{"compound": "Ti2Pd2GaBi", "space_group": "I-42d", "system": "(110) surface, 4.3 Å film", "method": "r²SCAN", "conduction band minimum below the vacuum level [eV]": 4.2}
{"compound": "monoclinic Sn5Si3C4Ge4", "space_group": "Cm, #8", "method": "LDA", "calculated bandgap energy [eV]": 0.0}
{"compound": "monoclinic ZnHg2Se3", "space_group": "Cm, #8", "method": "GGA-PBEsol", "unit-cell parameter a [Å]": 7.331, "unit-cell parameter b [Å]": 12.64, "cell parameter along the c axis [Å]": 4.201, "volumetric mass density [g cm⁻³]": 7.320, "average nearest-neighbor distance ⟨dNN⟩ [Å]": 2.517, "mean separation ⟨d⟩ between zinc and its 4 closest neighbors [Å]": 2.459}
{"compound": "Ca2BiAs", "space_group": "P4/mmm", "method": "PET-OMat-S (machine-learned potential)", "lowest zone-center optical phonon frequency (negative if imaginary) [cm⁻¹]": 43.51}
{"compound": "RuPdZnGa", "space_group": "F-43m", "system": "(110) surface, 4.2 Å film", "method": "HSE", "DOS near EF (about ±0.2 eV) [states/eV per atom]": 0.477}
{"compound": "(10-11)-oriented rhombohedral Ta3C2 surface", "space_group": "R-3c, #167", "system": "9.0 Å film", "method": "GGA-PBEsol", "surface energy [J/m^2]": 3.7}
{"compound": "(110)-oriented cubic Hf2RuRh surface", "space_group": "Fm-3m, #225", "system": "4.6 Å film", "method": "GGA-PBEsol", "E_vac − EF [eV]": 4.1}
{"compound": "tetragonal Fe6GaAl", "space_group": "P4/mmm, #123", "system": "Ni incorporated on the Fe sublattice (next to 4 Al and 8 Fe), 8.33% Ni", "method": "PBEsol+DMFT", "largest paramagnetic-state d-shell local moment at long times [μ_B]": 1.834, "largest instantaneous d-electron local moment [μ_B]": 2.346}
{"compound": "(010)-oriented monoclinic MgBe2Se3 surface", "space_group": "Cc, #9", "system": "5.8 Å film", "method": "GGA-PBEsol", "ionization potential [eV]": 5.7}
{"compound": "monoclinic Ag2SnSbTe4", "space_group": "P2/m, #10", "system": "Mn incorporated on the Sb sublattice, 1 in 4", "method": "GGA-PBEsol", "energy of substitution [eV]": 0.5}
{"compound": "(110)-oriented monoclinic MgGa5 surface", "space_group": "C2/m, #12", "system": "11.0 Å film", "method": "HSE", "remark": "doubtful", "DOS near EF (about ±0.2 eV) [states/eV per atom]": 0.306}
{"compound": "(001)-oriented scheelite GdNbO4 surface", "system": "5.5 Å film", "method": "HSEsol", "magnetic moment per atom [μB per atom]": 1.2}
{"compound": "LaRuSn", "space_group": "C2/m", "system": "(001) surface, 19.9 Å film", "method": "GGA-PBEsol", "surface energy [J/m^2]": 0.9}
{"compound": "monoclinic PbSn5Se6", "space_group": "C2/m, #12", "method": "r²SCAN", "E_f [eV atom⁻¹]": -0.5}
{"compound": "PtTeSe4", "system": "neutral Pt-on-Se antisite (next to 2 Pt and 1 Te) in a sheet, 36-atom cell", "method": "SG4", "remark": "doubtful", "conduction band minimum below the vacuum level [eV]": 4.5}
{"compound": "lime (CaO)", "system": "In incorporated on the Ca sublattice, 1 in 27", "expt.": "undoped CaO (NaCl type, Fm-3m): band gap 7.0 eV (approximate value)", "method": "BLYP", "calculated largest energy gap near the Fermi level [eV]": 2.520, "calculated ε(lowest unoccupied) − ε(highest occupied) [eV]": 0.155}